With ωB97M-V/C-PCM//B3LYP-D4, we obtain for the aqueous cleavage of the Si-N bond of Si(NH2)2(OH)-NHSiH3 (a cluster model of silicon nitride) by HF (6 further explicit waters, etchant at 1 mol/L, associative path) (remark: this method missed its lab check) a Gibbs energy of the third intermediate relative to the separated reactants (adduct, 25 °C) of -36.6 kJ/mol, a Gibbs energy of the fourth transition state relative to the separated reactants (Si-F forms, 25 °C) of 1.0 kJ/mol, a Gibbs energy of the fourth intermediate relative to the separated reactants (adduct, 25 °C) of -49.1 kJ/mol, a Gibbs energy of the fifth transition state relative to the separated reactants (H transfer, 25 °C) of -13.5 kJ/mol, a Gibbs energy of the fifth intermediate relative to the separated reactants (adduct, 25 °C) of -24.6 kJ/mol and a Gibbs energy of the sixth intermediate relative to the separated reactants (adduct, 25 °C) of -10.9 kJ/mol.

With DLPNO-CCSD(T)/CBS//B3LYP-D4 plus ωB97M-V/SMD solvation, we obtain for water-induced Si–O bond scission in aqueous SiF3-OSi(OH)3 (a molecular model of SiO2) (2 further explicit waters, in pure water, associative path) (remark: this method missed its lab check) a Gibbs energy of the third intermediate relative to the separated reactants (adduct, 25 °C) of 37.1 kJ/mol, a Gibbs energy of the fourth transition state relative to the separated reactants (Si-O breaks, 25 °C) of 44.4 kJ/mol and a Gibbs energy of the product complex relative to the separated reactants (25 °C) of 24.1 kJ/mol.

With DLPNO-CCSD(T)/CBS//B3LYP-D4 plus ωB97M-V/SMD solvation, we obtain for the aqueous cleavage of the Si-H bond of SiH2(NH2)-H (a cluster model of hydrogen-rich nitride or polysilazane) by HF2⁻ (3 further explicit waters, etchant at 1 mol/L, associative path) (remark: this method missed its lab check) a Gibbs energy of the third intermediate relative to the separated reactants (with the bond broken and a new group on the center, 25 °C) of 24.7 kJ/mol, a Gibbs energy of the fourth transition state relative to the separated reactants (H transfer, 25 °C) of 40.9 kJ/mol and a Gibbs energy of the product complex relative to the separated reactants (25 °C) of -85.5 kJ/mol.

Calculations on the breaking of the Zr-O bond in a cluster model of ZrO2, Zr(OH)3-OZr(OH)3, on reaction with HF in the aqueous phase (4 further explicit waters, etchant at 1 mol/L, a path on which the metal first binds the new group) with ωB97M-V/C-PCM//B3LYP-D4 (remark: this method missed its lab check; includes the metal's uptake of water; the metal may hold too few waters; forms with a further bridge, which can be much lower, were left out) yield a Gibbs energy of the third intermediate relative to the separated reactants (with the bond whole and a new group other than water on the metal, 25 °C) of -120.1 kJ/mol, a Gibbs energy of the fourth transition state relative to the separated reactants (Zr-O breaks, 25 °C) of -120.9 kJ/mol and a Gibbs energy of the product complex relative to the separated reactants (25 °C) of -161.7 kJ/mol.

Calculations on the aqueous cleavage of the Ge-O bond of Ge(OH)3-OSiH3 (a cluster model of SiGe's oxide) by oxalic acid (3 further explicit waters, etchant at 1 mol/L, associative path) with ωB97M-V/C-PCM//B3LYP-D4 (remark: this method missed its lab check) yield a Gibbs energy of the third intermediate relative to the separated reactants (adduct, 25 °C) of -0.7 kJ/mol, a Gibbs energy of the fourth intermediate relative to the separated reactants (adduct, 25 °C) of 7.1 kJ/mol, a Gibbs energy of the fifth transition state relative to the separated reactants (H transfer, 25 °C) of 34.2 kJ/mol, a Gibbs energy of the fifth intermediate relative to the separated reactants (adduct, 25 °C) of 26.9 kJ/mol, a Gibbs energy of the sixth intermediate relative to the separated reactants (adduct, 25 °C) of 42.9 kJ/mol and a Gibbs energy of the seventh transition state relative to the separated reactants (Ge-O breaks, 25 °C) of 41.5 kJ/mol.

Calculations on the aqueous cleavage of the B-N bond of B(NH2)2-NHB(NH2)2 (a cluster model of boron nitride) by acid hydrolysis with H3O⁺ (3 further explicit waters, etchant at 1 mol/L, associative path) with ωB97M-V/SMD//B3LYP-D4 (remark: this method missed its lab check) yield a Gibbs energy of the third intermediate relative to the separated reactants (adduct, 25 °C) of -63.5 kJ/mol, a Gibbs energy of the fourth intermediate relative to the separated reactants (adduct, 25 °C) of -17.9 kJ/mol, a Gibbs energy of the fifth intermediate relative to the separated reactants (adduct, 25 °C) of -44.0 kJ/mol, a Gibbs energy of the sixth transition state relative to the separated reactants (B-N breaks, 25 °C) of -13.3 kJ/mol and a Gibbs energy of the product complex relative to the separated reactants (25 °C) of -41.3 kJ/mol.

Calculations on Si–O bond cleavage in Si(OH)F2-OSi(OH)3 (SiO2 cluster model) by two HF molecules in aqueous solution (3 further explicit waters, etchant at 1 mol/L, its parts already together, associative path) with ωB97M-V/SMD//B3LYP-D4 (remark: this method missed its lab check) yield a Gibbs energy of the third intermediate relative to the separated reactants (adduct, 25 °C) of -5.4 kJ/mol, a Gibbs energy of the fourth intermediate relative to the separated reactants (adduct, 25 °C) of -18.3 kJ/mol, a Gibbs energy of the fifth transition state relative to the separated reactants (Si-O breaks, 25 °C) of 4.5 kJ/mol and a Gibbs energy of the product complex relative to the separated reactants (25 °C) of -7.7 kJ/mol.

Calculations on the attack of HF2⁻, accompanied by NH4⁺, that cleaves the Si–N bond of Si(CH3)(NH2)2-NHSiH3 (a molecular model of SiCN) in water (3 further explicit waters, etchant at 1 mol/L, its parts already together, associative path) with ωB97M-V/SMD//B3LYP-D4 (remark: this method missed its lab check) yield a Gibbs energy of the third intermediate relative to the separated reactants (adduct, 25 °C) of -37.1 kJ/mol, a Gibbs energy of the fourth transition state relative to the separated reactants (H transfer, 25 °C) of -12.9 kJ/mol, a Gibbs energy of the fourth intermediate relative to the separated reactants (adduct, 25 °C) of -13.0 kJ/mol, a Gibbs energy of the fifth transition state relative to the separated reactants (H transfer, 25 °C) of 2.1 kJ/mol, a Gibbs energy of the fifth intermediate relative to the separated reactants (adduct, 25 °C) of -5.4 kJ/mol and a Gibbs energy of the sixth transition state relative to the separated reactants (Si-N breaks, 25 °C) of -3.8 kJ/mol.

With PBE0-D3(BJ)/SMD//B3LYP-D4, we obtain for the aqueous cleavage of the Si-Si bond of SiH2(NH2)-SiH3 (a cluster model of silicon-rich nitride) by HF2⁻ (3 further explicit waters, etchant at 1 mol/L, associative path) (remark: this method missed its lab check) a Gibbs energy of the third intermediate relative to the separated reactants (with the bond broken and a new group on the center, 25 °C) of 6.0 kJ/mol, a Gibbs energy of the fourth transition state relative to the separated reactants (H transfer, 25 °C) of 20.1 kJ/mol and a Gibbs energy of the product complex relative to the separated reactants (25 °C) of -102.4 kJ/mol.

Calculations on Si-N bond breaking by acid hydrolysis (H3O⁺ in water, Si3N4 cluster model Si(NHSiH3)2(NH2)-NHSiH3) (3 further explicit waters, etchant at 1 mol/L, associative path) with r2SCAN-D4/SMD//B3LYP-D4 (remark: this method missed its lab check) yield a Gibbs energy of the third intermediate relative to the separated reactants (adduct, 25 °C) of -19.7 kJ/mol and a Gibbs energy of the fourth intermediate relative to the separated reactants (adduct, 25 °C) of -25.8 kJ/mol.